| Formula | Symmetry | Functional | Remark | Formation energy referenced to the R-3m phases of Rb2SrSe2O8 and Cs2SrSe2O8 [meV atom⁻¹] |
|---|---|---|---|---|
| rhombohedral CsO8RbSe2Sr | R3m | PBEsol | doubtful: the cell and its end members may not have kept one structure | 3.253 |